First-principles data

Formula  Space group  Theory  Result
La3Co2Si4  C2/m  r2SCAN  nearest neighbours (Co–Si) 2.27 Å; nearest neighbours (La–Si) 3.09 Å
monoclinic V₂MgCu₂O₈  P2₁/c  r2SCAN  nearest neighbours (V–O) 1.66 Å; nearest neighbours (Cu–O) 1.89 Å; nearest neighbours (Mg–O) 2.04 Å
triclinic InAu₈Sb₂  P1̄  r2SCAN  nearest neighbours (Au–Sb) 2.69 Å; nearest neighbours (Au–In) 2.91 Å
Sc4AsSe2  Cmcm  r2SCAN  nearest neighbours (Sc–Se) 2.59 Å; nearest neighbours (Sc–As) 2.69 Å
monoclinic AuCs₆H₂Br₃  C2/m  r²SCAN+rVV10  nearest neighbours (Cs–H) 3.22 Å; nearest neighbours (Cs–Au) 3.48 Å; nearest neighbours (Cs–Br) 3.49 Å
tetragonal PtCa₅Ge₂  I4/mcm  r2SCAN  nearest neighbours (Ge–Ge) 2.54 Å; nearest neighbours (Ca–Ge) 3.04 Å; nearest neighbours (Ca–Pt) 3.20 Å
orthorhombic ErPS  Pnma  r2SCAN  nearest neighbours (P–P) 2.24 Å; nearest neighbours (Er–S) 2.71 Å
Sr6MgGa2  Immm  r2SCAN  nearest neighbours (Ga–Ga) 2.61 Å; nearest neighbours (Sr–Ga) 3.22 Å; nearest neighbours (Mg–Ga) 3.32 Å; nearest neighbours (Sr–Mg) 3.67 Å
trigonal MgRbAsCl₆  P312  r²SCAN+rVV10  nearest neighbours (As–Cl) 2.50 Å; nearest neighbours (Mg–Cl) 2.50 Å; nearest neighbours (Rb–Cl) 3.23 Å
orthorhombic Au₄Y₃Si₄  Immm  r2SCAN  nearest neighbours (Si–Si) 2.43 Å; nearest neighbours (Au–Si) 2.49 Å; nearest neighbours (Y–Au) 3.03 Å; nearest neighbours (Y–Si) 3.04 Å
tetragonal Mo₂EuTlO₈  P4/nnc  r2SCAN  nearest neighbours (Mo–O) 1.77 Å; nearest neighbours (Eu–O) 2.42 Å; nearest neighbours (Tl–O) 3.02 Å
tetragonal Bi₄Cu₂YLa  P4mm  r²SCAN+rVV10  nearest neighbours (Cu–Bi) 2.73 Å; nearest neighbours (Y–Cu) 3.19 Å; nearest neighbours (Bi–Bi) 3.20 Å; nearest neighbours (La–Bi) 3.32 Å
rhombohedral Ca₇Sr₆  R3̄m  r2SCAN  nearest neighbours (Ca–Ca) 3.74 Å; nearest neighbours (Sr–Sr) 3.88 Å; nearest neighbours (Sr–Ca) 4.12 Å
HgCd5Cl12  C2/m  r²SCAN+rVV10  nearest neighbours (Cd–Cl) 2.64 Å; nearest neighbours (Hg–Cl) 2.68 Å
Ac2H4Se  R-3m  r2SCAN  nearest neighbours (Ac–H) 2.46 Å; nearest neighbours (H–Se) 3.21 Å
Sc3Pd5  Cmmm  r2SCAN  nearest neighbours (Sc–Pd) 2.67 Å; nearest neighbours (Pd–Pd) 2.78 Å
monoclinic CuNi₂Se₂O₆Cl₂  C2/m  r²SCAN+U+rVV10  nearest neighbours (Se–O) 1.69 Å; nearest neighbours (Cu–O) 1.94 Å; nearest neighbours (Ni–O) 2.04 Å; nearest neighbours (Ni–Cl) 2.36 Å
tetragonal Ca₄SiP  P4/mmm  r2SCAN  nearest neighbours (Ca–P) 3.02 Å; nearest neighbours (Ca–Si) 3.03 Å
hexagonal GaNi₃Sc₂  P6₃/mmc  r2SCAN  nearest neighbours (Ni–Ni) 2.44 Å; nearest neighbours (Ni–Ga) 2.45 Å; nearest neighbours (Sc–Ni) 2.81 Å
hexagonal Au₅Sb  P6̄2m  r2SCAN  nearest neighbours (Au–Au) 2.91 Å; nearest neighbours (Au–Sb) 2.97 Å
tetragonal AlZn₃Ca  I4mm  r2SCAN  nearest neighbours (Zn–Al) 2.51 Å; nearest neighbours (Zn–Zn) 2.54 Å; nearest neighbours (Ca–Zn) 3.21 Å
LiBiBr4  C2/m  r²SCAN+rVV10  nearest neighbours (Li–Br) 2.76 Å; nearest neighbours (Bi–Br) 2.82 Å
tetragonal MnAgOSe  P4/nmm  r2SCAN  nearest neighbours (Mn–O) 2.04 Å; nearest neighbours (Mn–Se) 2.56 Å; nearest neighbours (Ag–Se) 2.68 Å
TaWMo  I4mm  r2SCAN  nearest neighbours (W–Mo) 2.73 Å; nearest neighbours (Ta–Mo) 2.79 Å